First-principles data

Within DFT-r2SCAN, Zr-doped polar orthorhombic HfO2 (Pca2₁) with Zr on 25% of cation sites (zero external stress, single Hf24Zr8O64 SQS cell, concerted ferroelectric switching by O migration across the cation layers via Pbcm) (remark: the same calculation in r2SCAN+rVV10 missed its lab check; real films switch at far lower fields) is found to have an intrinsic coercive field from the path's steepest slope (forward) of 17.3 MV/cm and an intrinsic coercive field from the path's steepest slope (backward) of 17.3 MV/cm.
the reaction Rh(acac)(CO)2* → Rh(CH3C(O)CHC(CH2)O)(CO)2* + H* on Rh(111) precovered with 5.1 O per nm² (1.57 nm² cell, acac: acetylacetonate) was studied in harmonic transition-state theory on rev-vdW-DF2 (remark: this method missed its lab check on clean surfaces' barriers; may be too fast, as any rise to the separated fragments isn't counted), where its log10 of the forward rate constant in s⁻¹ (200 °C) equals 9.1, its log10 of the forward rate constant in s⁻¹ (300 °C) equals 9.6, its log10 of the forward rate constant in s⁻¹ (400 °C) equals 10.0 and its log10 of the reaction probability per collision from the gas (300 °C, if the layer doesn't block it) equals 0.0.
An ordered monolayer of the carboxylic acid C19H38O2 (R-COOH → RCOO* + ½ H2, R = octadecyl) on clean copper (111) surface (4.55 molecules per square nanometre, with 1 in the computational cell) was studied in BEEF-vdW on rev-vdW-DF2 geometries (remark: this kind of calculation missed its lab check; such changes were mostly too negative), where its change in work function on coating equals -0.96 eV.
a Ga2S3 monolayer (α-In2Se3 prototype) (at -2% biaxial strain, in a form with sixfold metals and the middle anion moved along a lattice vector, on the polar form's lattice) was studied in r2SCAN+rVV10 (remark: not checked against measurements), where its energy relative to the polar form equals 124.59 meV per 5-atom cell.
The reaction Hf(OtBu)4 → Hf(OtBu)3* + OtBu* (Hf(OtBu)4 = tetrakis(tert-butoxo)hafnium) at a full inhibitor layer of pyridine (bound by pyridine → C5H4N* + ½ H2; 4.7 per nm²), less one molecule per cell, on pristine W(110) (in-plane cell area 1.48 nm², pressure of the gas 10 Pa) was studied in transition-state theory on r2SCAN+rVV10 (remark: not checked against measurements; from a constrained structure, not a true saddle; the final products' energy is unknown; the inhibitors move aside, over an unknown barrier; with estimated vibrations), where its log10 of the net rate per site in s⁻¹, ignoring competing reactions (150 °C) equals -30.2, its log10 of the net rate per site in s⁻¹, ignoring competing reactions (250 °C) equals -25.8 and its log10 of the net rate per site in s⁻¹, ignoring competing reactions (350 °C) equals -22.8.
Within DFT-r2SCAN, a complex of substitutional silicon on the gallium site and an oxygen-site vacancy in monoclinic InGaZnO4 (P2/m) (Ga and Zn ordered in rows, charge +1, C1 but nearly Cs symmetry, local vibrational mode: the highest of 4, mainly a stretch of O-Si) (remark: its lab check passed, but had no case like this) is found to have a harmonic wavenumber of 913 cm-1, a harmonic wavenumber (³⁰Si in place of ²⁸Si at the defect's Si) of 900 cm-1 and a harmonic wavenumber (¹⁸O in place of ¹⁶O at an O 1.63 Å from the defect's Si) of 891 cm-1.
the reaction H2O* → OH* + H* on Ir(111) precovered with 9.7 O per nm² (1.03 nm² cell) was studied in rev-vdW-DF2 (remark: not checked against measurements; the layer rearranges into a higher form than its reference, and a lower one may exist; the search may have missed a lower arrangement of the layer), where its reaction energy (each species adsorbed separately) equals 0.98 eV.
Within rev-vdW-DF2//r2SCAN+rVV10, AlMe3 adsorbed on β-Si3N4(0001) with 6.0 NH2 and 6.0 NH per nm² (non-dissociative adsorption, θ = 0.67 nm⁻²) (remark: not checked against measurements; counts from the monomer, though the vapour can be largely dimers) is found to have an adsorption energy (negative if bound) of -1.29 eV.
Substitutional indium on the silicon site in 3C-SiC (q = -1, n_def = 1 × 10²⁰ cm⁻³, no scattering by free carriers) was studied in PBEsol (partly with r2SCAN force constants) + T-matrix and Boltzmann transport (remark: the same calculation in r2SCAN missed its lab check on dopants that give free carriers; the defect's scattering is probably a little low; may not be converged in the phonon mesh; from a small supercell, whose images affect the defect strongly), where its lattice thermal conductivity at 200 K equals 256 W/(m K), its lattice thermal conductivity at 400 K equals 155 W/(m K) and its lattice thermal conductivity at 600 K equals 111 W/(m K).
Within DFT-r2SCAN, a Zn atom (bonded to 4 O; 2.50 Å from the defect) at interstitial H (charge +1; as a hydroxyl; nearest metals Ga at 2.5 Å, Zn at 2.5 Å, Zn at 2.5 Å, Zn at 2.6 Å and Zn at 2.9 Å) in amorphous InGaZnO_x (In/Ga/Zn molar ratio 1/1/4) (remark: such values missed their lab check; a learned potential made the glass) is found to have a quadrupole coupling C_Q of ⁶⁷Zn of -16.0 MHz and a field-gradient asymmetry η of 0.87.
Within DFT (LDA), LaAlO3 with the perovskite structure (stress-free, space group Imma, pseudocubic axes a ≤ b ≤ c, single domain at 0 K and fixed strain) (remark: not checked against measurements) is found to have a permittivity between fields of ±1 MV/cm (along c) of 25.6, a polarization induced by 1 MV/cm (along c) of 2.18 μC/cm² and an energy density stored at 1 MV/cm (along c) of 1.09 J/cm³.
Within transition-state theory on ωB97M-V//r2SCAN+rVV10, the reaction O-H* + Ru(C6H6)(chd) → O-Ru(C6H6)(chd·H)* (Ru(C6H6)(chd) = (benzene)(1,3-cyclohexadiene)ruthenium) on methylated amorphous SiO2 with 2.8 Si-CH3/nm² and 1.4 OH/nm² (model of SiOCH) (in-plane cell area 1.45 nm², pressure of the gas 10 Pa) (remark: r2SCAN+rVV10 missed its lab check on sticking probabilities; a lower path may exist; one patch of a glass that a learned potential made; the product can fall back, so it assumes a further step that takes 1 s; the slab may have a lower form) is found to have a log10 of the net rate per site in s⁻¹, ignoring competing reactions (150 °C) of -7.6, a log10 of the net rate per site in s⁻¹, ignoring competing reactions (250 °C) of -9.1, a log10 of the net rate per site in s⁻¹, ignoring competing reactions (350 °C) of -10.2 and a log10 of the net rate per site in s⁻¹, ignoring competing reactions (450 °C) of -10.9.
the gas-phase dissociative electron attachment e⁻ + AlCl(OSiMe3) → AlCl⁻ + OSiMe3 was studied in B2GP-PLYP-D3(BJ)//ωB97X-D3(BJ) (remark: not checked against measurements), where its thermochemical threshold energy at 0 K equals 3.71 eV.
Within DFT-r2SCAN, interstitial O in amorphous In-Zn oxide (In:Zn = 5:1) (charge -2, as an oxide ion, with O bonded to In at 2.08 Å, In at 2.20 Å, In at 2.26 Å, In at 2.27 Å) (remark: a learned potential made the glass) is found to have a highest harmonic wavenumber of the defect's atoms, with the host held of 529 cm-1 and a Bader charge of that O of -1.28 e.
Within RPBE//rev-vdW-DF2, MoOCl adsorbed on tetragonal MoSi2(110) with mixed Mo/Si termination (remark: the same calculation in rev-vdW-DF2 missed its lab check on binding energies) is found to have a harmonic free energy of adsorption at 10 Pa (200 °C) of -2.60 eV, a harmonic free energy of adsorption at 10 Pa (300 °C) of -2.30 eV and a harmonic free energy of adsorption at 10 Pa (400 °C) of -2.01 eV.
Within r2SCAN on r2SCAN+rVV10 geometries, one NH3 molecule in organosilicate glass (SiCOH) with CH2 as a quarter of its bridges (modelled as Si32C16O48H32) (at one cell's bottleneck, in a ring of 8 Si, 3 C and 5 O atoms, centred 2.3 Å from the nearest atom of the undisturbed glass, closest contact H to H 1.88 Å) (remark: not checked against measurements; the glass is a bond-switching model) is found to have a barrier to permeation (highest point of the easiest path through the glass, relative to the free gas) of 0.35 eV and a barrier to diffusion (highest point of the easiest path through the glass, relative to the lowest site) of 0.62 eV.